First-principles data

crystal & system & theory & shortest bond length Cu-Cu [Å] & longest bond length Cu-Cu [Å] & bond length Cu-S (to the adsorbate) [Å] \\
\hline
bare Cu(111) & surface Cu atom (bonded to 9 Cu, and to S of the adsorbate; 0.1 Å above the adsorbate-free surface's top heavy atom) beside intact adsorbed HexSH, coverage 0.67 per nm² & r2SCAN+rVV10 & 2.54 & 2.59 & 2.31 \\